DFT results

Bi2SnIn2 (space group C2/m); G0W0 from r2SCAN; τe at 2 eV (G₀W₀): 10.8 fs; electron λ_inel (2 eV, G₀W₀): 11.8 nm; electron λ_inel (5 eV, G₀W₀): 1.3 nm; inelastic lifetime τ of 2 eV holes in the G0W0 approximation: 8.4 fs; G0W0 hole inelastic mean free path at 2 eV: 7.5 nm
NbAcO4 (space group P2_1/c); r2SCAN meta-GGA; calculated electronic band gap: 4.8 eV
Lu2Ge2O7 (space group C2/m); r2SCAN meta-GGA; modulus of rigidity (G): 56 GPa; Young's modulus E: 148 GPa
Cd2Hg(10-10) surface (space group P6_3/mmc); r2SCAN+rVV10; vacuum work function: 4.2 eV
In2Y7CN4 (space group P-3m1); r2SCAN meta-GGA; volume per atom: 19 Å3/atom
Al2VO5 (space group Cmcm); Meep, on r2SCAN+U with the gap of HSE06; ER of the wire-grid polarizer (WGP) at 193 nm: 12.4 dB; WGP transmittance at 193 nm: 49 %
AlSi8As (space group Pmn2_1); r2SCAN+rVV10; lattice thermal conductivity κa at room temperature from r2SCAN BTE calculations: 66.90 W/m·K; κph(300 K) parallel to b from the Peierls–Boltzmann equation at the r²SCAN level: 33.84 W/m·K; c-axis phonon thermal conductivity κph at room temperature (Boltzmann transport equation, r²SCAN meta-GGA): 45.88 W/m·K; r2SCAN BTE mean free path Λ50 at 50% thermal conductivity accumulation at room temperature: 390.7 nm; average lattice thermal conductivity κL at room temperature without isotope scattering (Boltzmann transport equation, r2SCAN): 50.20 W/m·K; 4-phonon to total scattering rate ratio for heat-carrying modes (phonon BTE, r2SCAN, 300 K): 6.1 %
K5Fe8S10 (space group I4/m); r2SCAN meta-GGA; formation energy from the elements: -0.9 eV atom⁻¹
Mn2GeN3 (space group Cmc21); r2SCAN meta-GGA; modulus of rigidity (G): 54 GPa; Young's modulus E: 144 GPa
Ge2Se3 (space group P-3m1); r2SCAN meta-GGA; principal plasma energy ratio ħω_p,mid/ħω_p,max: 1; solar absorptance of a flat surface: 53 %; −ε′/ε″ (1550 nm): 1.27; optical reflectance for 1550 nm light: 80 %; reflectance difference between polarizations at 1550 nm: 15 points
AgGa2AsS2 (space group P63mc); TASK; calculated offset of the lowest direct gap above the band gap from the TASK meta-GGA: 0.00 eV
rocksalt NiO; r2SCAN+U; magnetic moment: 0.0 μ_B/atom
TiNiSb2 (space group P-3m1), (20-21) surface, no spin; GGA-PBEsol; vacuum work function: 4.8 eV
Ni2NaKO4 (space group C2/m); HSE06 hybrid DFT; formation energy from the elements: -1.3 eV atom⁻¹
Ni2Si (space group Pnma); r2SCAN meta-GGA; magnetic moment: 0.0 μ_B/atom
Bi2Pd2ScLa (space group R3m), temperature: 300, bands: hse06, doping: 20; Boltzmann transport in two models of scattering (r2SCAN's bands fitted to HSE06's, with spin-orbit coupling); two-signed Seebeck coefficient S (T = 300 K): -50 μV K⁻¹
Al3CuNiGe(01-12) surface (space group R3m), spin-restricted; r2SCAN meta-GGA; γ_surf: 1.4 J/m²
Ta4InBa3O12 (space group Im-3m); r2SCAN meta-GGA; calculated electronic band gap: 0.0 eV
CuOs5V3Ge (space group R3m); r2SCAN meta-GGA; bulk modulus: 300 GPa
AgGe2SbTe4 (space group R3m), (01-18) surface; r2SCAN+rVV10; γ_surf: 0.4 J/m²
Al4Ni2Li (space group R-3m), wavelength: 800, thickness: 10; GGA-PBEsol; reflectance difference between polarizations at 800 nm: 2 points
SrLiPO4 (space group P31c); r2SCAN meta-GGA; r2SCAN electronic dielectric constant: 2.63
PbBa3Se4 (space group Pm-3m); r2SCAN+rVV10; formation energy from the elements: -1.9 eV atom⁻¹
Zn2SiO4 (space group Pc); r2SCAN meta-GGA (remark: without LO-TO splitting); highest optical phonon frequency at Γ: 937 cm^-1